Computed values

* zinc-blende GaAs (space group F-43m), Te on As's site, charge +1, no free-carrier scattering, 1e20 defects/cm³: HSE06 (partly with r²SCAN force constants) + T-matrix and Boltzmann transport (remark: the same calculation in r2SCAN missed its lab check on dopants that give free carriers; the defect's scattering is probably a little low) phonon thermal conductivity k$_{ph}$ at 300 K for a Casimir length of 20 nm 6.38 W/m-K, phonon thermal conductivity k$_{ph}$ at 300 K for a Casimir length of 100 nm 13.5 W/m-K, phonon thermal conductivity k$_{ph}$ at 300 K for a Casimir length of 1000 nm 24.3 W/m-K
* C (space group Fd-3m), interstitial Cl, charge -1, no free-carrier scattering: PBEsol (partly with r²SCAN force constants) + T-matrix and Boltzmann transport (remark: the same calculation in r2SCAN missed its lab check on dopants that give free carriers; from a small supercell, whose images affect the defect strongly) lattice contribution to the thermal conductivity at 300 K with 1 × 10¹⁷ defects per cm³ 2300 W/m-K, lattice thermal conductivity κ$_L$ (300 K, 1e18 defects/cm³) 2150 W/m-K, phonon thermal conductivity at 300 K and a defect density of 1 × 10¹⁹ cm⁻³ 1480 W/m-K, lattice heat conductivity for 1 × 10²⁰ defects per cubic centimetre at 300 K 595 W/m-K, κ$_L$ at 300 K with 1 × 10²¹ defects/cm³ 212 W/m-K
* β-Si$_3$N$_4$ (space group No. 176), As$_\text{N}$ defect, isotropic average, 1×10²⁰ cm⁻³ defects on 6h N sites, charge state +2, relaxed to As_i–V_N-like geometry, electron-phonon scattering excluded: PBEsol (partly with r²SCAN force constants) + T-matrix and Boltzmann transport (remark: the same calculation in r2SCAN missed its lab check on dopants that give free carriers; the defect's scattering is probably a little low; this method makes the pure crystal's conductivity far too high) phonon thermal conductivity k$_{ph}$ at 300 K for a Casimir length of 20 nm 14.3 W/m-K, phonon thermal conductivity k$_{ph}$ at 300 K for a Casimir length of 100 nm 23.0 W/m-K, phonon thermal conductivity k$_{ph}$ at 300 K for a Casimir length of 1000 nm 32.1 W/m-K
* 4H-SiC (space group P63mc), Ag on Si's site, 4H polytype, hexagonal (h) Si site, neutral, 3 unpaired electrons, 1e20 defects/cm³, averaged over directions: r²SCAN + T-matrix and Boltzmann transport (remark: this method missed its lab check; leaves out scattering by the defect's spin or reorientation) phonon thermal conductivity k$_{ph}$ at 300 K for a Casimir length of 20 nm 25.0 W/m-K, phonon thermal conductivity k$_{ph}$ at 300 K for a Casimir length of 100 nm 52.7 W/m-K, phonon thermal conductivity k$_{ph}$ at 300 K for a Casimir length of 1000 nm 85.2 W/m-K
* zinc-blende InP (space group F-43m), vacancy on P's site, charge +1, no free-carrier scattering: PBEsol (partly with r²SCAN force constants) + T-matrix and Boltzmann transport (remark: the same calculation in r2SCAN missed its lab check on dopants that give free carriers; the defect's scattering is probably a little low; a lower structure may have been missed; this charge state may not be the stable one; rough, as an atom is too loosely held to be harmonic) lattice contribution to the thermal conductivity at 300 K with 1 × 10¹⁷ defects per cm³ 50.2 W/m-K, lattice thermal conductivity κ$_L$ (300 K, 1e18 defects/cm³) 44.4 W/m-K, phonon thermal conductivity at 300 K and a defect density of 1 × 10¹⁹ cm⁻³ 27.4 W/m-K, lattice heat conductivity for 1 × 10²⁰ defects per cubic centimetre at 300 K 11.1 W/m-K
* B4 ZnO, As$_\text{O}$ defect, charge state q = 0, spin S = 1/2, defect density 1×10²⁰ cm⁻³: r²SCAN + T-matrix and Boltzmann transport (remark: this method missed its lab check; leaves out scattering by the defect's spin or reorientation) κ$_{lat}$ perpendicular to c at 300 K 22.7 W/m-K, lattice thermal conductivity along the c axis at 300 K 27.9 W/m-K
* corundum (Al$_2$O$_3$), P$_\text{O}$ defect, q = +5, P relaxed off-site to a vacancy–interstitial-like geometry, no electron–phonon scattering, defect density 1e20 cm⁻³, isotropic average: r²SCAN + T-matrix and Boltzmann transport (remark: this method missed its lab check on dopants that give free carriers; the defect's scattering is probably a little low) κ$_L$ (300 K, defect IFC perturbation only) 24.6 W/m-K
* monoclinic HfO$_2$, Al$_\text{Hf}$ defect, q = +1, defect density 1×10²⁰ cm⁻³, without phonon-carrier scattering, orientational average: r²SCAN + T-matrix and Boltzmann transport (remark: this method missed its lab check on dopants that give free carriers; the host's anharmonic force constants fit less well than usual) phonon thermal conductivity at 300 K with the defect's mass mismatch but unchanged force constants 12.2 W/m-K